DFT results

Q: What does r²SCAN give for Sc2Rh4ZnIn (space group R-3m)?
A: The quadrupole coupling size (Zn) is 1.90 MHz, the highest NQR line (Zn) is 0.569 MHz, the field gradient Vzz (In) is 1.55 ×10²¹ V/m², the field gradient's asymmetry (In) is 0.00, the quadrupole coupling size (In) is 29.0 MHz and the highest NQR line (In) is 4.83 MHz.

Q: What does r²SCAN give for K2Ga2Sn (space group I4/mmm)?
A: The mean Bader charge (K) is 0.71 e, the mean Bader charge (Ga) is -0.27 e and the mean Bader charge (Sn) is -0.87 e.

Task: estimate the r²SCAN result for Sr4HfP4 (space group P-43n, no. 218).
Answer: r2SCAN gap without the coupling 1.88 eV

Q: What does r²SCAN give for Ti2IrAl3 (space group P63/mmc)?
A: The states at Fermi level with spin-orbit coupling is 0.53 per eV per atom and the cohesive energy with spin-orbit coupling is 5.12 eV/atom.

Q: What does r2SCAN+U give for TaMoO4 (space group Cmmm, no. 65)?
A: The elastic constant (C11) is 505 GPa, the elastic constant (C12) is 26.6 GPa, the elastic constant (C13) is 214 GPa, the elastic constant (C22) is 411 GPa, the elastic constant (C23) is 124 GPa and the elastic constant (C33) is 443 GPa.

Q: What does r2SCAN+rVV10 give for Cs2CuHgBr6 (space group I4/mmm)?
A: The net moment is 0.00 μB per atom.

Q: What does r²SCAN give for Hf3Re2Tl (space group P4/mmm, no. 123)?
A: The absorption of a small sphere in water (400 to 700 nm) is 7.0 μm²/μm³ and the absorption of a small sphere in water (700 to 1350 nm) is 3.4 μm²/μm³.

Q: What does r²SCAN give for MnPd3Au (space group C2/c, no. 15)?
A: The theoretical band gap is 0.00 eV.